## W3S4Se2 (Cm), freestanding sheet, 1 layer
PBE+D3(BJ) results
ΔH_f: -0.72 eV atom⁻¹

## D03 TaW3, (110)-oriented surface, 9.0 Å film
GGA-PBE results
work function Φ: 4.69 eV